ScFeRh2 [Fm-3m] by DFT (r2SCAN) => avg. Bader vol. (Sc) 9.3 Å³, avg. Bader vol. (Fe) 11.9 Å³, avg. Bader vol. (Rh) 19.1 Å³
trigonal AcZnPuO₆ [P312] by r²SCAN+U => Pu magnetic moment 1.27 Bohr magnetons, O magnetic moment -0.08 Bohr magnetons
monoclinic Y₃GeTe₂ [C2/m] by r²SCAN+rVV10 => Im ε_inter at ħω = 0.5 eV 1.2, Im ε_inter at ħω = 0.75 eV 0.98, Im ε_inter at ħω = 1 eV 1.2, Im ε_inter at ħω = 1.25 eV 1.5, Im ε_inter at ħω = 1.5 eV 4.0, Im ε_inter at ħω = 2 eV 8.8
monoclinic Tl₂F₃ [C2/m] by DFT (r2SCAN) => 6s orbital population per Tl atom (occupied states) 1.4, centroid of the occupied Tl 6s PDOS (E_VBM = 0) -2.96 eV, 6p orbital population per Tl atom (occupied states) 0.6, centroid of the occupied Tl 6p PDOS (E_VBM = 0) -2.92 eV, 2p orbital population per F atom (occupied states) 5.6, centroid of the occupied F 2p PDOS (E_VBM = 0) -2.80 eV
tetragonal PdCuSn [I4mm] by DFT (r2SCAN) => theoretical energy band gap 0.00 eV
rhombohedral SrPaCl₆ [R3̄] by r²SCAN+rVV10 => first-neighbor distance r(Pa–Cl) 2.65 Å, first-neighbor distance r(Sr–Cl) 2.89 Å
monoclinic Sc₅SeS₅ [C2/m] by DFT (r2SCAN) => 3d orbital population per Sc atom (occupied states) 1.8, 4p orbital population per Se atom (occupied states) 4.7, centre of gravity of the occupied Se 4p states with respect to the Fermi energy -5.36 eV, 3p orbital population per S atom (occupied states) 4.8, centre of gravity of the occupied S 3p states with respect to the Fermi energy -4.69 eV
tetragonal In₄SnTe₅ [I4/mmm] by r²SCAN+rVV10 => enthalpy of formation -0.36 eV atom⁻¹
tetragonal CaCo₂AsP [I4mm] by DFT (r2SCAN) => absolute value of eQV_zz/h at the cobalt nucleus 20.5 MHz, highest nuclear quadrupole resonance frequency of cobalt 4.33 MHz, Vzz(As) 12.2 ×10²¹ V/m², As-site field-gradient asymmetry parameter 0.00, absolute value of eQV_zz/h at the arsenic nucleus 92.0 MHz, highest nuclear quadrupole resonance frequency of arsenic 46.0 MHz
tetragonal Hf₂ZrAs₂ [P4/mbm] by DFT (r2SCAN) => DOS(EF) (with SOC) 0.45 per eV per atom
monoclinic Sr₂Pt₂Sn [C2/c] by DFT (r2SCAN) => Im ε_inter at ħω = 3 eV 8.5, Im ε_inter at ħω = 5 eV 6.3
orthorhombic Li₂CuO₂ [Immm] by DFT (r2SCAN) => dE_g/dP 5.2 meV/GPa, theoretical hydrostatic deformation potential of the gap (dE_g/dlnV) -0.49 eV, theoretical aV (lowest direct gap) -0.29 eV, log-log slope of magnetic moment versus volume 0.09, incompressibility K 95.2 GPa
tetragonal Y₂ZrAs₃ [I4/mmm] by DFT (r2SCAN) (remark: metallic, and in good metals electrons carry most of the heat) => B/G 1.48, longitudinal sound velocity 5.50 km/s, S-wave velocity VS 3.28 km/s, mean acoustic wave velocity 3.63 km/s, Debye temperature 380 K, κL,min 0.83 W/(m·K)
hexagonal Y₄P₃Te [P6₃/mmc] by DFT (r2SCAN) => intraband plasma frequency 2.75 eV, RMS Fermi velocity 6.19 ×10⁵ m/s, bulk resistivity × electron mean free path 41.0 ×10⁻¹⁶ Ω m², smallest principal plasma frequency 0.50 eV, largest principal value of ωp 3.36 eV, ρ × λ (best axis) 27.9 ×10⁻¹⁶ Ω m²
monoclinic Tl₃AgMg₂F₉ [C2/m] by DFT (r2SCAN) => net magnetic moment μ 0.00 μ_B/atom
cubic Y₇Al [Fm3̄m] by DFT (r2SCAN) => Im ε_inter at ħω = 3 eV 8.4, Im ε_inter at ħω = 5 eV 5.0
Mg2Pt3Ga2 [R-3m] by DFT (r2SCAN) => DOS(EF) (with SOC) 0.21 per eV per atom
orthorhombic Y₅BiSb₄ [Immm] by r²SCAN+rVV10 => optical dielectric constant (real part, 633 nm) 8.5, imaginary permittivity ε″ at 633 nm 12
FrHg3F9 [P6/mmm] by DFT (r2SCAN) => Im ε_inter at ħω = 3 eV 0.69, Im ε_inter at ħω = 5 eV 1.6
FrSb2 [C2/m] by r²SCAN+rVV10 => enthalpy of formation -0.41 eV atom⁻¹
orthorhombic SrMg₂VF₈ [Cmmm] by r²SCAN+U => average electron effective mass 0.55 mₑ
Ba2MgPt3Ge4 [P-4m2] by DFT (r2SCAN) => Im ε_inter at ħω = 3 eV 6.4, Im ε_inter at ħω = 5 eV 6.6
triclinic C₁₂H₁₁F₃N₆ [P1̄] by hybrid DFT (HSE06) => theoretical energy band gap 4.75 eV
hexagonal ErPtAs [P6₃/mmc] by DFT (r2SCAN) => 5d orbital population per Er atom (occupied states) 2.1, centre of gravity of the occupied Er 5d states with respect to the Fermi energy -3.35 eV, 5d orbital population per Pt atom (occupied states) 8.9, centre of gravity of the occupied Pt 5d states with respect to the Fermi energy -3.80 eV, 4s orbital population per As atom (occupied states) 1.5, centre of gravity of the occupied As 4s states with respect to the Fermi energy -12.07 eV